Computed values

A complex of a gallium-for-silicon substitution and a vanadium-for-silicon substitution in 4H-SiC (4H polytype, charge -1, spin 1/2, on the hexagonal site of Si and the quasi-cubic site of Si, about Cs symmetry, nucleus: Si with 4 C at 1.86 to 1.89 Å, 3.1 Å from the atom with the most spin, mean of 4 alike) was studied in HSE06 (remark: the isotropic part lacks core polarization), where its weakest principal silicon-29 hyperfine coupling equals -24.5 MHz, its intermediate-magnitude principal value of the ²⁹Si hyperfine tensor equals -24.9 MHz and its largest-magnitude principal value of the ²⁹Si hyperfine tensor equals -29.4 MHz.